Computed values

HfTiSi2O8 (010) surface (Immm), 9.4 Å thick layer by r2SCAN => valence band maximum below the vacuum level 7.80 eV
IrF3 (R-3c), (10-10) surface, 7.1 Å film by PBEsol => valence band maximum below the vacuum level 6.29 eV
Y2NiZnO6 (R-3), (11-20) surface, 5.4 Å film by PBEsol => valence band maximum below the vacuum level 6.05 eV
FrPbCO3F (P-6m2), (11-20) surface, 8.1 Å film by r2SCAN => valence band maximum below the vacuum level 5.71 eV
LuH2O2Cl (010) surface (P21/m), 3.5 Å thick layer by r²SCAN+D3(BJ)+SOC => valence band maximum below the vacuum level 6.94 eV
Ca3STe2 (11-20) surface (P-3m1), 4.3 Å thick layer by PBEsol => valence band maximum below the vacuum level 4.83 eV
TaWReS6 (tantalum tungsten rhenium sulfide) (Cm), two-dimensional crystal, 2L by vdW-DF2 => valence band maximum below the vacuum level 5.72 eV
SrScIn intermetallic (P4/nmm), (100) face, 4.9 Å thick layer by r2SCAN => valence band maximum below the vacuum level 2.48 eV
Sn2Ge2S3Se5 (Pm), two-dimensional crystal, 3L by rVV10 (remark: doubtful) => valence band maximum below the vacuum level 6.18 eV
Rb2ZrBr6 (rubidium zirconium bromide) (Fm-3m), (111) face, 12.3 Å thick layer by PBEsol => valence band maximum below the vacuum level 6.30 eV
Ag2GaBS4 (100) surface (I-4), 13.7 Å thick layer by r2SCAN => valence band maximum below the vacuum level 5.91 eV
MgB2C2 (001) surface (Pnnm), 6.9 Å thick layer by r²SCAN+D3(BJ) => valence band maximum below the vacuum level 5.15 eV